First-principles data

With rev-vdW-DF2, we obtain for a bilayer of GaSe-type Ga2SSe (S-Ga-Ga-Se from the bottom) on H-MoTe2 in AbA CbbC stacking (stacking listed bottom to top, anions in uppercase, layers strained to a common in-plane lattice constant) (remark: not checked against measurements) a valence band maximum relative to the vacuum above of -4.941 eV and a conduction band minimum relative to the vacuum above of -3.982 eV.

Calculations on a bilayer of ZrSSe (S-Zr-Se from the bottom) in AbC BaC stacking (sites lettered from the bottom, anions in capitals) with HSE06 on r²SCAN+rVV10 geometries (remark: not checked against measurements) yield a valence band maximum relative to the vacuum above (at Γ) of -6.482 eV, a share of the valence band maximum on layer 1 from the bottom of 13 %, a share of the valence band maximum on layer 2 from the bottom of 87 %, a conduction band minimum relative to the vacuum above (at M) of -5.098 eV, a share of the conduction band minimum on layer 1 from the bottom of 100 % and a share of the conduction band minimum on layer 2 from the bottom of 0.00 %.

Calculations on a CuInP2S6-type monolayer of CuSbP2S6 (relaxed from polar initial geometry, dipole pointing upward) with r²SCAN+rVV10 (remark: not checked against measurements; another form is lower than the polar one) yield a valence band maximum relative to the vacuum above (at 0.53 of the way from Γ to M) of -5.788 eV and a conduction band minimum relative to the vacuum above (at K) of -3.813 eV.

Calculations on Ga2SSe (GaSe structure) bilayer, AbbA CbbC, layers ordered S-Ga-Ga-Se then Se-Ga-Ga-S going up (stacking sequence read from the bottom up, capital letters denote anions) with LDA (remark: not checked against measurements) yield a valence band maximum relative to the vacuum above of -5.930 eV and a conduction band minimum relative to the vacuum above of -4.189 eV.